Crystal & Case & Theory & Remark & log10 of the Ru(0001)/HfO₂ uptake rate ratio at 150 °C & log10 of the Ru(0001)/HfO₂ uptake rate ratio at 250 °C \\
\hline
Ru(0001) (clean) vs. a-HfO₂ (6.7 OH nm⁻²) & initial uptake of (cyclopentadienyl)tris(dimethylamido)hafnium after the inhibitor butylphosphonic acid (100 Pa; a full layer wherever it stays), precursor pressure of 10 Pa & transition-state theory on r2SCAN+rVV10 (no better than guessing on published processes) & this method missed its lab check on sticking probabilities; first steps on ideal surfaces, not a film's selectivity; one patch of a glass that a learned potential made; this approach missed its lab check on selectivity; uptake on HfO2 is rough; uptake on Ru(0001) may be too low & -72.3 & -58.5 \\